ordered Mg0.125Zn0.875Se [#216], Ga(Zn), site 24g of an ordered alloy, 4 Se neighbours, ⟨d⟩ = 2.46 Å
functional: r²SCAN
distance from the Ga atom to its nearest neighbour, Se (charge +1): 2.42 Å
displacement of the Ga atom from the lattice site (charge +1): 0.00 Å

MgZnSe2 [P-4m2], Ga on Mg's site, an ordered alloy
functional: DD-RSH-CAM
distance from the Ga atom to its nearest neighbour, Se (charge -1): 2.58 Å
displacement of the Ga atom from the lattice site (charge -1): 1.56 Å